Calculated properties

Task: estimate the HSE06 result for rhombohedral CaSn2P2 in R-3m.
Answer: computed E_gap 0.00 eV

Task: estimate the r²SCAN result for the hexagonal Lu2OsAl3 (0001) surface in P6_3/mmc.
Answer: surface energy 1.59 J m-2